Simulation summary

Ni$_7$BeSi$_{16}$ [Fm$\bar{3}$m, cubic], (1 1 1) face, non-spin-polarized by r2SCAN meta-GGA -> E$_{surf}$ 1.1 J/m2